YUO4 (P4/mmm) | r2SCAN meta-GGA | elongation of the equilibrium shape 1.13 | flatness of the equilibrium shape 1 | share of the equilibrium shape on its main form of face 75 % | mean surface energy of the equilibrium shape 0.81 J/m² | formation energy of a 5 nm particle -3.681 eV per atom | sphericity of the equilibrium shape 0.87
EuGa2H2 (P-3m1) | r2SCAN meta-GGA | elongation of the equilibrium shape 1 | flatness of the equilibrium shape 1.23 | share of the equilibrium shape on its main form of face 45 % | mean surface energy of the equilibrium shape 0.90 J/m² | formation energy of a 5 nm particle -0.418 eV per atom | share of the equilibrium shape on {0001} 9 %
cubic EuO (Fm-3m) | r2SCAN meta-GGA | elongation of the equilibrium shape 1 | flatness of the equilibrium shape 1 | mean surface energy of the equilibrium shape 0.68 J/m² | formation energy of a 5 nm particle -2.930 eV per atom
rhombohedral KTa(BO3)2 (R-3) | r2SCAN meta-GGA | elongation of the equilibrium shape 1